First-principles data

low-density a-InGaZnO4 (ρ = 5.24 g/cm³), O atom (neighbours Zn at 2.04 Å (which has 4 O), Zn at 2.05 Å (4 O), Zn at 2.13 Å (4 O), In at 2.16 Å (5 O); 3.33 Å from the defect) at an O vacancy holding one H (charge +1; as H on metal; the missing O was bonded to 2 Ga and 1 Zn; nearest metals Ga at 1.9 Å, Zn at 2.7 Å, Ga at 3.1 Å, Zn at 3.2 Å and Ga at 3.3 Å) by r2SCAN meta-GGA (remark: not checked against measurements; a learned potential made the glass; without the cell's charged background, about 0.2 eV higher per unit of positive charge; with the core hole its sign may differ) => initial-state oxygen 1s core-electron binding energy minus its mean value in the film without defects 0.68 eV, initial-state O 1s core-level binding energy shift relative to the same atom in the defect-free structure 0.16 eV